r2SCAN, for the best-conducting or the mean polarisation predicts that SSe4Y5 (I4/mmm, No. 139) has a first plasmon energy Ep (best-conducting or mean polarisation) of 2.79 eV. r2SCAN, for the best-conducting or the mean polarisation gives intermetallic Fe8Ir (I4/mmm, No. 139) (remark: above a zero of ε1 at 2.54 eV that is too damped to count) a first plasmon energy Ep (best-conducting or mean polarisation) of 15.69 eV. r2SCAN, for the best-conducting or the mean polarisation gives 312 MAX phase C2SnTi3 (remark: above a zero of ε1 at 0.84 eV that is too damped to count) a first plasmon energy Ep (best-conducting or mean polarisation) of 16.19 eV. r2SCAN, for the best-conducting or the mean polarisation predicts that indium tin telluride (InSn2Te3) (P-3m1, No. 164) (remark: above a zero of ε1 at 0.92 eV that is too damped to count) has a first plasmon energy Ep (best-conducting or mean polarisation) of 14.44 eV.